With a collision-limit estimate on r²SCAN-D4//PBE0-D3(BJ), we obtain for the gas-phase reaction IrCp(CO)(NH3) → IrCp(CO) + NH3 (remark: not checked against measurements; a ground state's spin is unsure) a log10 of the upper limit to the high-pressure-limit rate constant (s⁻¹) at 200 °C of 3.2, a log10 of the upper limit to the high-pressure-limit rate constant (s⁻¹) at 300 °C of 5.8 and a log10 of the upper limit to the high-pressure-limit rate constant (s⁻¹) at 400 °C of 7.7. With a collision-limit estimate on PBE0-D3(BJ), we obtain for the gas-phase reaction SrH2 → SrH + H (remark: not checked against measurements) a log10 of the upper limit to the high-pressure-limit rate constant (s⁻¹) at 200 °C of -9.2, a log10 of the upper limit to the high-pressure-limit rate constant (s⁻¹) at 300 °C of -4.9 and a log10 of the upper limit to the high-pressure-limit rate constant (s⁻¹) at 400 °C of -1.9. Calculations on the gas-phase reaction SnH3(OMe) → SnH2(OMe) + H with a collision-limit estimate on r²SCAN-D4//PBE0-D3(BJ) (remark: not checked against measurements) yield a log10 of the upper limit to the high-pressure-limit rate constant (s⁻¹) at 200 °C of -15.6, a log10 of the upper limit to the high-pressure-limit rate constant (s⁻¹) at 300 °C of -9.9 and a log10 of the upper limit to the high-pressure-limit rate constant (s⁻¹) at 400 °C of -5.9. With a collision-limit estimate on PBE0-D3(BJ), we obtain for the gas-phase reaction MgCp(NH2) → MgCp + NH2 (remark: not checked against measurements) a log10 of the upper limit to the high-pressure-limit rate constant (s⁻¹) at 200 °C of -20.2, a log10 of the upper limit to the high-pressure-limit rate constant (s⁻¹) at 300 °C of -13.8 and a log10 of the upper limit to the high-pressure-limit rate constant (s⁻¹) at 400 °C of -9.3. With a collision-limit estimate on PBE0-D3(BJ), we obtain for the gas-phase reaction Sn(iPr-fmd)2 → Sn(iPr-fmd) + iPr-fmd (iPr-fmd: N,N'-diisopropylformamidinato) (remark: not checked against measurements) a log10 of the upper limit to the high-pressure-limit rate constant (s⁻¹) at 200 °C of -11.0, a log10 of the upper limit to the high-pressure-limit rate constant (s⁻¹) at 300 °C of -5.4 and a log10 of the upper limit to the high-pressure-limit rate constant (s⁻¹) at 400 °C of -1.4. With a collision-limit estimate on CCSD(T)//PBE0-D3(BJ), we obtain for the gas-phase reaction BH2(NiPr2) → BH2 + NiPr2 (remark: not checked against measurements) a log10 of the upper limit to the high-pressure-limit rate constant (s⁻¹) at 200 °C of -40.4, a log10 of the upper limit to the high-pressure-limit rate constant (s⁻¹) at 300 °C of -29.9 and a log10 of the upper limit to the high-pressure-limit rate constant (s⁻¹) at 400 °C of -22.6. With a collision-limit estimate on ωB97M-V//PBE0-D3(BJ), we obtain for the gas-phase reaction [La(OH)3]2 → 2 La(OH)3 (remark: not checked against measurements) a log10 of the upper limit to the high-pressure-limit rate constant (s⁻¹) at 200 °C of -5.4, a log10 of the upper limit to the high-pressure-limit rate constant (s⁻¹) at 300 °C of -1.1 and a log10 of the upper limit to the high-pressure-limit rate constant (s⁻¹) at 400 °C of 1.8. Calculations on the gas-phase reaction GaCl2I → GaCl2 + I with a collision-limit estimate on CCSD(T)//PBE0-D3(BJ) (remark: not checked against measurements) yield a log10 of the upper limit to the high-pressure-limit rate constant (s⁻¹) at 200 °C of -15.0, a log10 of the upper limit to the high-pressure-limit rate constant (s⁻¹) at 300 °C of -9.5 and a log10 of the upper limit to the high-pressure-limit rate constant (s⁻¹) at 400 °C of -5.7. Calculations on the gas-phase reaction [Y(OSiMe3)3]2 → 2 Y(OSiMe3)3 with a collision-limit estimate on PBE0-D3(BJ) (remark: not checked against measurements) yield a log10 of the upper limit to the high-pressure-limit rate constant (s⁻¹) at 200 °C of -8.4, a log10 of the upper limit to the high-pressure-limit rate constant (s⁻¹) at 300 °C of -2.3 and a log10 of the upper limit to the high-pressure-limit rate constant (s⁻¹) at 400 °C of 2.0. With a collision-limit estimate on CCSD(T)//PBE0-D3(BJ), we obtain for the gas-phase reaction ZrCl3Br → ZrCl3 + Br (remark: not checked against measurements) a log10 of the upper limit to the high-pressure-limit rate constant (s⁻¹) at 200 °C of -28.3, a log10 of the upper limit to the high-pressure-limit rate constant (s⁻¹) at 300 °C of -20.4 and a log10 of the upper limit to the high-pressure-limit rate constant (s⁻¹) at 400 °C of -15.0. Calculations on the gas-phase reaction [Mg(OH)2]2 → 2 Mg(OH)2 with a collision-limit estimate on ωB97M-V//PBE0-D3(BJ) (remark: not checked against measurements) yield a log10 of the upper limit to the high-pressure-limit rate constant (s⁻¹) at 200 °C of -12.1, a log10 of the upper limit to the high-pressure-limit rate constant (s⁻¹) at 300 °C of -6.7 and a log10 of the upper limit to the high-pressure-limit rate constant (s⁻¹) at 400 °C of -3.0. With a collision-limit estimate on ωB97M-V//PBE0-D3(BJ), we obtain for the gas-phase reaction ZnCl(hmds) → ZnCl + hmds (hmds: bis(trimethylsilyl)amido) (remark: not checked against measurements; unsure, as CCSD(T) disagrees) a log10 of the upper limit to the high-pressure-limit rate constant (s⁻¹) at 200 °C of -22.6, a log10 of the upper limit to the high-pressure-limit rate constant (s⁻¹) at 300 °C of -15.3 and a log10 of the upper limit to the high-pressure-limit rate constant (s⁻¹) at 400 °C of -10.1. Calculations on the gas-phase reaction ZnH(NiPr2) → ZnH + NiPr2 with a collision-limit estimate on PBE0-D3(BJ) (remark: not checked against measurements) yield a log10 of the upper limit to the high-pressure-limit rate constant (s⁻¹) at 200 °C of -13.3, a log10 of the upper limit to the high-pressure-limit rate constant (s⁻¹) at 300 °C of -7.8 and a log10 of the upper limit to the high-pressure-limit rate constant (s⁻¹) at 400 °C of -4.0. With a collision-limit estimate on r²SCAN-D4//PBE0-D3(BJ), we obtain for the gas-phase reaction TeMe(OSiMe3) → TeMe + OSiMe3 (remark: not checked against measurements; spin-orbit coupling is treated only roughly) a log10 of the upper limit to the high-pressure-limit rate constant (s⁻¹) at 200 °C of -9.3, a log10 of the upper limit to the high-pressure-limit rate constant (s⁻¹) at 300 °C of -4.4 and a log10 of the upper limit to the high-pressure-limit rate constant (s⁻¹) at 400 °C of -1.0. Calculations on the gas-phase reaction Ga(dmap) → Ga + dmap (dmap: 1-dimethylamino-2-propoxo) with a collision-limit estimate on ωB97M(2)//PBE0-D3(BJ) (remark: not checked against measurements) yield a log10 of the upper limit to the high-pressure-limit rate constant (s⁻¹) at 200 °C of -31.5, a log10 of the upper limit to the high-pressure-limit rate constant (s⁻¹) at 300 °C of -23.0 and a log10 of the upper limit to the high-pressure-limit rate constant (s⁻¹) at 400 °C of -17.0. Calculations on the gas-phase reaction GeCl4 → GeCl3 + Cl with a collision-limit estimate on CCSD(T)//PBE0-D3(BJ) (remark: not checked against measurements) yield a log10 of the upper limit to the high-pressure-limit rate constant (s⁻¹) at 200 °C of -23.1, a log10 of the upper limit to the high-pressure-limit rate constant (s⁻¹) at 300 °C of -16.0 and a log10 of the upper limit to the high-pressure-limit rate constant (s⁻¹) at 400 °C of -11.0. Calculations on the gas-phase reaction InH2(NMe2) → InH2 + NMe2 with a collision-limit estimate on PBE0-D3(BJ) (remark: not checked against measurements) yield a log10 of the upper limit to the high-pressure-limit rate constant (s⁻¹) at 200 °C of -9.0, a log10 of the upper limit to the high-pressure-limit rate constant (s⁻¹) at 300 °C of -4.2 and a log10 of the upper limit to the high-pressure-limit rate constant (s⁻¹) at 400 °C of -0.9. With a collision-limit estimate on CCSD(T)//PBE0-D3(BJ), we obtain for the gas-phase reaction GeMe3(OEt) → GeMe2(OEt) + Me (remark: not checked against measurements) a log10 of the upper limit to the high-pressure-limit rate constant (s⁻¹) at 200 °C of -18.5, a log10 of the upper limit to the high-pressure-limit rate constant (s⁻¹) at 300 °C of -12.0 and a log10 of the upper limit to the high-pressure-limit rate constant (s⁻¹) at 400 °C of -7.4. With a collision-limit estimate on PBE0-D3(BJ), we obtain for the gas-phase reaction Nb(NtBu)(NMe2)3 → Nb(NtBu)(NMe2)2 + NMe2 (remark: not checked against measurements) a log10 of the upper limit to the high-pressure-limit rate constant (s⁻¹) at 200 °C of -16.4, a log10 of the upper limit to the high-pressure-limit rate constant (s⁻¹) at 300 °C of -10.0 and a log10 of the upper limit to the high-pressure-limit rate constant (s⁻¹) at 400 °C of -5.4. Calculations on the gas-phase reaction WO2(NEtMe)2 → WO2(NEtMe) + NEtMe with a collision-limit estimate on ωB97M(2)//PBE0-D3(BJ) (remark: not checked against measurements) yield a log10 of the upper limit to the high-pressure-limit rate constant (s⁻¹) at 200 °C of -20.7, a log10 of the upper limit to the high-pressure-limit rate constant (s⁻¹) at 300 °C of -13.6 and a log10 of the upper limit to the high-pressure-limit rate constant (s⁻¹) at 400 °C of -8.5. Calculations on the gas-phase reaction [Y(nPr)3]2 → 2 Y(nPr)3 with a collision-limit estimate on PBE0-D3(BJ) (remark: not checked against measurements) yield a log10 of the upper limit to the high-pressure-limit rate constant (s⁻¹) at 200 °C of -3.2, a log10 of the upper limit to the high-pressure-limit rate constant (s⁻¹) at 300 °C of 0.8 and a log10 of the upper limit to the high-pressure-limit rate constant (s⁻¹) at 400 °C of 3.5. Calculations on the gas-phase reaction TiCp2(OEt)2 → TiCp2(OEt) + OEt with a collision-limit estimate on ωB97M-V//PBE0-D3(BJ) (remark: not checked against measurements; unsure, as CCSD(T) disagrees) yield a log10 of the upper limit to the high-pressure-limit rate constant (s⁻¹) at 200 °C of -7.6, a log10 of the upper limit to the high-pressure-limit rate constant (s⁻¹) at 300 °C of -2.6 and a log10 of the upper limit to the high-pressure-limit rate constant (s⁻¹) at 400 °C of 0.9. With a collision-limit estimate on ωB97M(2)//PBE0-D3(BJ), we obtain for the gas-phase reaction SiH3(OMe) → SiH2(OMe) + H (remark: not checked against measurements) a log10 of the upper limit to the high-pressure-limit rate constant (s⁻¹) at 200 °C of -25.8, a log10 of the upper limit to the high-pressure-limit rate constant (s⁻¹) at 300 °C of -18.3 and a log10 of the upper limit to the high-pressure-limit rate constant (s⁻¹) at 400 °C of -13.1. Calculations on the gas-phase reaction Pt(PMe3)4 → Pt(PMe3)3 + PMe3 with a collision-limit estimate on r²SCAN-D4//PBE0-D3(BJ) (remark: not checked against measurements) yield a log10 of the upper limit to the high-pressure-limit rate constant (s⁻¹) at 200 °C of 9.4, a log10 of the upper limit to the high-pressure-limit rate constant (s⁻¹) at 300 °C of 11.4 and a log10 of the upper limit to the high-pressure-limit rate constant (s⁻¹) at 400 °C of 12.8.